DFT results

| Compound | Case | Functional | Remark | Result |
|---|---|---|---|---|
| Ru-decorated Σ19 (331)[1-10] symmetric tilt GB in face-centred cubic Cu | number of solute atoms per unit GB area = 0.9 nm⁻² | DFT-PBEsol | the same calculation in r2SCAN missed its lab check | segregation energy at the most stable site, relative to the most stable site in bulk Cu (negative = bound) -0.12 eV |
| O diffusion along the coincidence interface of Cu(001) with TiN(001) | coincidence-site match of 13:9 surface cells, θ = 33.7°, TiN strain 1.5%, 1.5% | DFT-r2SCAN | this method missed its lab check; an idealized interface | energy of the segregated solute minus that at its most stable site in bulk Cu -2.20 eV |